First-principles data

At the r2SCAN on r2SCAN+rVV10 geometries level, a surface Y atom (bonded to 5 O, and to F of the adsorbate; 1.5 Å below the adsorbate-free surface's top heavy atom) beside reacted hexafluoroacetylacetone (enol) (split into C5HF6O2 (on Y) and H (on O)) on fluorinated bixbyite Y2O3(111), with 3.1 bridging F per nm² (coverage 0.52 per nm²) (remark: other products may be lower) shows a Bader charge of Y (ground state) of 2.21 e and a Bader charge of Y (with the core hole, counting its charge) of 2.52 e.
According to PBEsol on rescaled r2SCAN geometries, the Ge-C pair (Ge on Si's site and C off-centre on a vacant Ni site) in NiSi (Pnma, no. 62) (MnP-type structure, 96-site supercell, pair separation 2.39 Å, lattice-site separation 2.36 Å, no shared host neighbors, C coordinated by 3 Si and 1 Ni) (remark: not checked against measurements; may include binding to the vacancy beside C) has a binding energy (positive if they attract) of -0.001 eV.
According to PBEsol ΔSCF on HSE06+D3(BJ) geometries, an O atom (bonded to 2 Al at 1.74 to 1.84 Å with an angle of 106°; 0.0 Å from the defect's centre; 1.4 Å into the amorphous Al2O3 from the interface) at an O dangling bond (backed by one Al) (charge -1; 1.4 Å into the amorphous Al2O3 from the interface) in a stack of a-Al2O3/ML-WSe2 (remark: atoms' shifts narrowly missed their lab check; one small model of the interface; includes a wider rearrangement of the stack; a bond of the stack has broken) has a core-level O 1s binding-energy shift (relative to the mean line inside the amorphous Al2O3 without the defect) of -2.15 eV, an initial-state part of the O 1s shift (relative to the mean line inside the amorphous Al2O3 without the defect) of -1.67 eV and a final-state (screening) part of the O 1s shift (relative to the mean line inside the amorphous Al2O3 without the defect) of -0.48 eV.
According to r2SCAN+rVV10, Mg/Re(0001) (single adatom) has a distance to the nearest Re atom (at the easiest hop's saddle) of 2.70 Å, a height above the clean surface's outermost atom (at the easiest hop's saddle) of 2.28 Å, a Bader charge (at the easiest hop's saddle) of 1.15 e and a magnitude of its Hirshfeld spin moment (at the easiest hop's saddle) of 0.00 μB.
At the r2SCAN+rVV10 level, initially bare (110)-oriented rutile SnO2 after replacement of 4.7 × 10¹⁴ O atoms/cm² with 2 F per atom removed (simulation cell with a 1.29 nm² cross-section parallel to the surface) (remark: from a provisional projection; sensitive to the slab's thickness) shows a mean ICOHP of the intact back bonds to O before the modification (surface Sn bonded to 1 F of the added atoms) of -5.00 eV and a mean ICOHP of the intact back bonds to O after the modification (surface Sn bonded to 1 F of the added atoms) of -4.39 eV.
At the PBEsol ΔSCF on HSE06 geometries level, an Al atom (bonded to 3 O at 1.78 to 1.89 Å and 1 Hf at 3.10 Å; 1.4 Å from the defect's centre; at the interface) at an O vacancy (charge 0; 0.1 Å into the amorphous Al2O3 from the interface) in a stack of amorphous HfO2 on amorphous Al2O3 (remark: atoms' shifts narrowly missed their lab check; one small model of the interface; a lower structure may be missing; the frozen core made Al's shifts 12% off in test molecules) shows a core-level Al 2p binding-energy shift (relative to the mean line inside the amorphous Al2O3 without the defect) of -1.25 eV, an initial-state part of the Al 2p shift (relative to the mean line inside the amorphous Al2O3 without the defect) of -0.42 eV and a final-state (screening) part of the Al 2p shift (relative to the mean line inside the amorphous Al2O3 without the defect) of -0.83 eV.
According to rev-vdW-DF2, an ordered monolayer of the carboxylic acid C8H8O2 (R-COOH → RCOO* + ½ H2, R = benzyl) on bare W(110) surface (packing density 4.04 molecules/nm², 2 per supercell) (remark: this kind of calculation missed its lab check; such changes were mostly too negative) has a change in work function on coating of -1.83 eV.
According to LDA, cubic zinc-blende Al0.75Sc0.25N with 2.08% of the cations substituted by Zn and 2.08% by Hf (unstressed, disorder represented by a single Al34Sc12HfZnN48 quasirandom cell) (remark: not checked against measurements) has a lattice constant a of 4.472 Å.
At the r2SCAN ΔSCF on r2SCAN+rVV10 geometries level, a C atom (in C4F5; bonded to 2 C and F; C-C 1.33 to 1.43 Å, C-F 1.36 Å) of reacted hexafluorobutadiene (split into F (on Hf) and C4F5 (on O)) on (-111)-oriented monoclinic HfO2 with a hydroxylated surface holding 2.3 terminal OH, 2.3 bridged OH and 2.3 H2O per square nanometre (surface concentration Γ = 0.76 nm⁻²) (remark: its lab check passed, but had no case like this; other products may be lower) shows a core-level C 1s binding energy (from the vacuum level of the adsorbate-free surface, calibrated to one measured line) of 292.19 eV.
At the PBEsol on r2SCAN geometries level, interstitial Zn in amorphous Cu50Zr50 (relaxed from the largest voids, site-averaged) (remark: not checked against measurements; a learned potential made the glass; other atoms move most in some hops) shows a solution energy at the easiest hop's saddle (against bulk Zn) of 0.69 eV.
According to r2SCAN, vacancy-assisted cadmium migration in WC (P-6m2, no. 187) (substituting for C, as a complex with a vacant C site) has a Bader charge of Cd (in the lowest state) of -0.09 e, a magnetic moment of Cd (in the lowest state) of 0 μB, a relaxation volume (in the lowest state) of 14.5 Å³, a shortest Cd-W distance (in the lowest state) of 2.39 Å and a shortest Cd-C distance (in the lowest state) of 2.40 Å.
At the CCSD(T)//ωB97X-D3(BJ) level, the gas-phase dissociation SnCl3(SMe) → SnCl2(SMe) + Cl (remark: not checked against measurements) shows a bond dissociation energy at 0 K of 3.61 eV.
According to HISS, O vacancy in the vicinity of the a-SiO2/a-La2O3 interface (a-SiO2 side, 3.3 Å from interface 2, site with 2 Si nearest neighbors, Fermi level at the valence band maximum of a-La2O3, O2 molecule reference) (remark: one site in one model; not checked against measurements) has a formation energy (charge +1) of 4.33 eV and a formation energy (charge 0) of 5.41 eV.
At the RPBE level, diffusion of niobium in bulk ruthenium (remark: the same calculation in r2SCAN missed its lab check) shows a migration barrier of the pair of substitutional Nb and a vacancy on Ru sites of 2.18 eV.
At the r2SCAN level, the H_i–Cl_S complex in tungstenite (WS2) (P6_3/mmc, no. 194) (2H polytype, at the measured lattice, charge -1, Cs symmetry, local vibrational mode: the 3rd highest of 5) shows an isotope shift of the harmonic wavenumber (D in place of the defect's H) of -246.0 cm-1 and a harmonic H/D wavenumber ratio (D in place of the defect's H) of 1.397.
According to r2SCAN+rVV10, the Co monomer on Cu(111) with a quarter of the first-layer atoms replaced by Mn (remark: this method missed its lab check on metal adatoms; the added element's arrangement is assumed) has an adsorption energy from the free atom (negative if bound) of -3.330 eV.
At the TASK level, a near-interface O vacancy complexed with 2 F atoms at o-Hf0.5Zr0.5O2(100)/a-Al2O3 (in the amorphous Al2O3, 0.0 Å away from interface 1) (remark: one site in one model; a metastable level in HSE06; the glass itself may hold the carrier; includes a wider rearrangement of the stack; the same calculation in HSE06 missed its lab check) shows a transition level above valence band of orthorhombic Hf0.5Zr0.5O2 (+1/0) of 0.65 eV.
According to RPBE at r2SCAN's lattice, the Ni_i–S_Si complex in diamond cubic Si (Cs geometry, charge q = 0) has a bond length S-Ni (at the defect, 64-site cell, one k-point) of 2.232 Å.
At the rev-vdW-DF2 level, the band of the Al-Cl stretch of Cl bonded to Al (one mode per cell) at the reacting site before the step MoCl4* → MoCl3* + Cl* (earlier: MoCl5 dissociates at its bond to Cl) on clean Al(111) surface (cell covering 1.1 square nanometres) (remark: such values missed their lab check in r2SCAN+rVV10) shows a harmonic wavenumber of 426 cm-1.
At the RPBE on r2SCAN geometries level, Mn_Ni in Al3Ni2 (P-3m1, no. 164) (rich limits from the elemental reference phases or the onset of spontaneous vacancy formation, neglecting secondary compound phases) (remark: not checked against measurements) shows a solution energy (Ni-rich, Mn from bulk Mn) of 1.65 eV and a solution energy (Al-rich, Mn from bulk Mn) of 0.16 eV.
At the r2SCAN+rVV10 level, Ru(EtCp)2 adsorbed on bare MgO(100) (associative (non-dissociative) adsorption at 0.71 nm⁻²) shows a net Bader charge on the adsorbate of -0.11 e and a vacuum level shift on adsorption of -0.14 eV.
At the RPBE//rev-vdW-DF2 level, AlH2(dmap) adsorbed on Ni(111) (dmap: 1-dimethylamino-2-propoxide) (remark: the same calculation in rev-vdW-DF2 missed its lab check on binding energies; some starts fell apart, so it may be short-lived) shows a harmonic free energy of adsorption at 10 Pa (200 °C) of 0.63 eV, a harmonic free energy of adsorption at 10 Pa (300 °C) of 0.91 eV and a harmonic free energy of adsorption at 10 Pa (400 °C) of 1.19 eV.
At the DD-PBE0 on HSE06 geometries level, the V_O–La_Zr complex in baddeleyite (ZrO2) (charge 0, spin 1/2, on the O site with 3 Zr at a mean 2.09 Å, about C1 symmetry, nucleus: Zr with 6 O at 2.03 to 2.28 Å, with the most spin) shows a net spin on the atom (in its Voronoi cell) of 0.248 electrons.
At the r2SCAN on HSE06 geometries level, the H_i–H_i complex in theta-Al2O3 (C2/m, no. 12) (charge +1, spin 1/2, about C1 symmetry, nucleus: O with 3 Al at 1.77 to 1.87 Å, 2.19 Å from the atom with the most spin) (remark: this charge is never the stable one) shows a quadrupole coupling eQVzz/h of ¹⁷O of 2.78 MHz and a net spin on the atom (in its Voronoi cell) of 0.045 electrons.